When TaSc2LiO6 [No. 146] (+1.5% biaxial strain parallel to (0001)) is calculated with HSE06, the calculated band gap is 5.95 eV.
We ran r2SCAN on Sc2HfGa [P4/mmm] and found that its energy of formation is -0.33 eV per atom.
When In2Ca2O5 [No. 121] is calculated with r2SCAN, the energy of formation is -2.29 eV per atom.
When Ga2CO [R-3m] is calculated with MACE-MPA-0 (machine-learned potential), the elastic constant C11 is 185.4 GPa, the elastic constant C12 is 188.3 GPa, the elastic constant C13 is 90.97 GPa, the elastic constant C33 is 275.1 GPa and the elastic constant C44 is 8.67 GPa.
When Ti2YN3 [No. 164] (lattice parameters set to YZr2N3 values) is calculated with HSE03+SOC, the density of states within about 0.2 eV of the Fermi level is 0.339 states/eV per atom.
When TiTaNb2 [Fm-3m] is calculated with LDA (remark: without LO-TO splitting), the top optical phonon is 215 cm⁻¹.
We ran PBEsol on AlRhTiMg [No. 216] and found that its static permittivity is 42.0.
We ran r2SCAN0 on ordered PbSnSeTe0.5S0.5 [No. 8] ([010] axis strained by +1.6%, remaining dimensions unchanged) and found that its calculated band gap is 1.46 eV.
When ordered CdS0.25Se0.25Te0.5 [No. 8] is calculated with LDA (remark: doubtful: the gap is so narrow that the bands may be crossed or inverted), the calculated smallest direct gap is 0.074 eV.
When SnCa2Se2S [No. 44] ((001)-plane biaxial strain: +2.25%, cell clamped out of plane) is calculated with r2SCAN, the mean distance to the nearest neighbour is 2.951 Å, the shortest distance from Sn to its first shell of neighbours is 2.990 Å and the longest distance from Sn to its first shell of neighbours is 3.061 Å.
We ran RPA@r2SCAN on Hf2ZrC2 [R-3m] (remark: doubtful: it includes the strain energy of another functional's geometry) and found that its energy of formation is -0.85 eV per atom.
We ran r2SCAN on Al2NiPt [No. 119] and found that its volume is 13.2 Å³ per atom.
We ran LDA on RbO2Cl [No. 63] (+1% biaxial strain parallel to (001)) and found that its lowest optical phonon at the zone centre (negative if imaginary) is 20.60 cm⁻¹, its mean electronic relative permittivity is 2.811 and its long-wavelength refractive index (mean over directions) is 1.677.
We ran HSE06 on ordered Mg0.25Zn0.5Cd0.25S0.5Se0.5 [No. 6] and found that its mean electron mass is 0.18 electron masses.
When AgLiZr [No. 129] is calculated with PBEsol (remark: without LO-TO splitting), the top optical phonon is 360 cm⁻¹.
When InKS [No. 11] (+2% biaxial strain parallel to (001)) is calculated with r2SCAN, the lowest optical phonon at the zone centre (negative if imaginary) is 49.26 cm⁻¹, the mean electronic relative permittivity is 5.669 and the long-wavelength refractive index (mean over directions) is 2.381.
We ran PET-OMat-S (machine-learned potential) on Al2Co3W [No. 123] (remark: without LO-TO splitting) and found that its top optical phonon is 377 cm⁻¹.
When In4GaAsBi4 [No. 44] is calculated with r2SCAN (remark: doubtful; metallic, and in good metals electrons carry most of the heat; the lattice part leaves out scattering by electrons, so may be too high), the mean lattice thermal conductivity at 300 K is 3.369 W/(m K) and the mean lattice thermal conductivity at 300 K with a single isotope of each element is 3.373 W/(m K).
When AuPtY2 [No. 38] is calculated with HSE06, the volume is 23.0 Å³ per atom.
When Cu2CdSiSeSTe2 [P1] is calculated with HISS, the mean electron mass is 0.17 electron masses.
Experimentally, SnO2 (tetragonal, P42/mnm) has a formation enthalpy of -577.6 kJ/mol (298.15 K). When SnO2 [Pmn21] is calculated with MACE-MPA-0+D3(BJ) (machine-learned potential), the energy of formation is -1.80 eV per atom.
When V4GeTe8 [No. 216] is calculated with r2SCAN (remark: doubtful; without LO-TO splitting), the top optical phonon is 244 cm⁻¹.
When Ga3AlIn2N6 [No. 1] is calculated with PBEsol, the longitudinal speed of sound in a polycrystal is 6.820 km/s, the transverse speed of sound in a polycrystal is 3.739 km/s and the elastic Debye temperature is 535.9 K.
We ran BLYP on Cd6S2Te3Se [Cm] (remark: doubtful: it includes the strain energy of another functional's geometry) and found that its energy of formation is -0.52 eV per atom.
When Zn3RhZr3Ge2 [No. 189] is calculated with PET-MAD-S 1.6 (machine-learned potential), the shear modulus (Hill average) is 61.95 GPa, the Young's modulus (Hill average) is 160.3 GPa, the elastic constant C11 is 190.4 GPa, the elastic constant C12 is 69.86 GPa, the elastic constant C13 is 115.3 GPa and the elastic constant C33 is 203.4 GPa.
We ran OFR2 on InGeSb [No. 186] and found that its volume is 25.8 Å³ per atom.
When Nb2TiSi6 [No. 21] is calculated with PBEsol, the elastic Debye temperature is 707.4 K.
When NiRu2 [No. 164] ((0001)-plane biaxial strain: +2.4%, cell clamped out of plane) is calculated with r2SCAN, the mean distance to the nearest neighbour is 2.614 Å, the shortest distance from Ru to its first shell of neighbours is 2.606 Å and the longest distance from Ru to its first shell of neighbours is 2.706 Å.
When Tl4H3F [No. 139] is calculated with SevenNet-0 (machine-learned potential) (remark: doubtful: it relaxed to a cell whose proportions differ from the given one's by over 8%), the volume is 19.7 Å³ per atom.
We ran HISS on Sc3C2 [No. 166] and found that its density of states within about 0.2 eV of the Fermi level is 0.187 states/eV per atom.
We ran WC on ordered InP0.6As0.4 [No. 44] (remark: doubtful: it includes the strain energy of another functional's geometry) and found that its energy of formation is -0.20 eV per atom.
When Al2CuPd [No. 123] (lattice parameters set to PdCuZn2 values) is calculated with r2SCAN, the lowest optical phonon at the zone centre (negative if imaginary) is 111.2 cm⁻¹.